crystal & system & functional & formation enthalpy [eV] \\
\hline
příbramite (CuSbSe2) & neutral missing Cu atom (V(Cu)), copper-rich environment & r2SCAN+rVV10 & 0.23 \\